Calculated properties

Hf₅S₇Se₃ (space group Cm), atomically thin sheet, 1 layer
functional: r²SCAN+D3(BJ)
formation enthalpy: -1.71 eV per atom